Calculated properties

Formula; Space group; Method; Mean Ga Bader volume [Å³]; Mean Se Bader volume [Å³]
Ga₂Se₃; C2/m, No. 12; r2SCAN+rVV10; 14.3; 32.2